- SrCs$_{2}$Cl$_{4}$ [I4/mmm]: PET-OMat-S (machine-learned potential) shear modulus (Hill average) 7.65 GPa, Young's modulus (Hill average) 19.83 GPa, elastic constant C11 36.76 GPa, elastic constant C12 4.70 GPa, elastic constant C13 7.59 GPa, elastic constant C33 32.05 GPa
- CuAuZr$_{2}$ [P4/mmm]: PET-OMat-S (machine-learned potential) (remark: doubtful: it relaxed to a cell whose proportions differ from the given one's by over 8%) shear modulus (Hill average) 18.19 GPa, Young's modulus (Hill average) 51.91 GPa, elastic constant C11 121.8 GPa, elastic constant C12 112.4 GPa, elastic constant C13 121.2 GPa, elastic constant C33 139.2 GPa
- Na$_{6}$OTe$_{2}$ [P$\bar{3}$m1]: PBEsol+D4 shear modulus (Hill average) 17.15 GPa, Young's modulus (Hill average) 42.51 GPa, elastic constant C11 50.61 GPa, elastic constant C12 15.53 GPa, elastic constant C13 17.17 GPa
- RhY$_{2}$Si [Amm2]: MACE-MPA-0 (machine-learned potential) shear modulus (Hill average) 29.59 GPa, Young's modulus (Hill average) 79.33 GPa, Poisson's ratio (Hill average) 0.341, longitudinal speed of sound in a polycrystal 4.598 km/s, transverse speed of sound in a polycrystal 2.261 km/s, elastic Debye temperature 269.2 K
- marcasite-type FeSe$_{2}$ [Pnnm], under an applied pressure of 8 GPa: PBEsol shear modulus (Hill average) 115.0 GPa, Young's modulus (Hill average) 283.4 GPa, Poisson's ratio (Hill average) 0.232, longitudinal speed of sound in a polycrystal 6.492 km/s, transverse speed of sound in a polycrystal 3.833 km/s
- Al$_{2}$SrS$_{2}$Se$_{2}$ [Cccm]: PET-OMat-S+D3(BJ) (machine-learned potential) shear modulus (Hill average) 23.41 GPa, Young's modulus (Hill average) 58.05 GPa, highest zone-centre vibration of the computed cell 479.6 cm⁻¹, Poisson's ratio (Hill average) 0.240, longitudinal speed of sound in a polycrystal 4.412 km/s, transverse speed of sound in a polycrystal 2.582 km/s
- Ag$_{4}$Pd$_{5}$ [I4/mmm]: MACE-MPA-0 (machine-learned potential) shear modulus (Hill average) 39.76 GPa, Young's modulus (Hill average) 106.8 GPa, elastic constant C11 183.5 GPa, elastic constant C12 60.36 GPa, elastic constant C13 98.48 GPa, elastic constant C33 141.8 GPa
- GaIn$_{3}$P$_{3}$Sb [R3m]: PBEsol shear modulus (Hill average) 31.33 GPa, Young's modulus (Hill average) 80.44 GPa, elastic constant C11 110.5 GPa, elastic constant C12 42.48 GPa, elastic constant C13 33.50 GPa, elastic constant C33 118.1 GPa
- K2CdBr4 [C2/m]: PET-OMAD-S (machine-learned potential) shear modulus (Hill average) 8.18 GPa, Young's modulus (Hill average) 20.89 GPa, Poisson's ratio (Hill average) 0.277, longitudinal speed of sound in a polycrystal 2.595 km/s, transverse speed of sound in a polycrystal 1.442 km/s, elastic Debye temperature 152.6 K
- pyrite-type MgTe$_{2}$: PET-OMAD-S (machine-learned potential) shear modulus (Hill average) 23.85 GPa, Young's modulus (Hill average) 59.98 GPa, elastic constant C11 72.98 GPa, elastic constant C12 25.28 GPa, elastic constant C44 23.86 GPa, highest zone-centre vibration of the computed cell 226.8 cm⁻¹
- NbGe2 [Fddd]: PET-OMAD-S (machine-learned potential) shear modulus (Hill average) 101.2 GPa, Young's modulus (Hill average) 246.1 GPa, Poisson's ratio (Hill average) 0.215, longitudinal speed of sound in a polycrystal 5.800 km/s, transverse speed of sound in a polycrystal 3.493 km/s, elastic Debye temperature 457.4 K
- KCsGe$_{2}$F$_{6}$ [Pm]: SevenNet-l3i5+D3(BJ) (machine-learned potential) shear modulus (Hill average) 7.21 GPa, Young's modulus (Hill average) 18.59 GPa, highest zone-centre vibration of the computed cell 457.4 cm⁻¹, energy of mixing from KGeF3 and CsGeF3 in the P21/m structure 9.307 meV/atom, Poisson's ratio (Hill average) 0.289, longitudinal speed of sound in a polycrystal 2.647 km/s